When a gallium dopant on a zinc site in cubic Zn3MgSe4 (space group P-43m) (ordered alloy) is calculated with DFT-r2SCAN, the Bader charge on Ga for defect charge state q = +1 is 1.13 e.
When a top Ga atom (originally bonded to 3 N and 2 Cl) carrying 2 CF3COO (the surface has 2 Cl fewer) on GaN(0001) with three Cl for every four top Ga atoms (1.05 nm² slab cell) is calculated with r2SCAN+rVV10 (remark: a state may be metastable; the polar slab has an unscreened field), the net Bader charge on the Ga atom is 1.85 e, the total Bader charge of the ligands is -1.43 e, the outward movement of the Ga atom is 3.18 Å, the minimum bond length of the Ga atom to the surface is 2.22 Å and the number of surface bonds retained by the Ga atom is 1.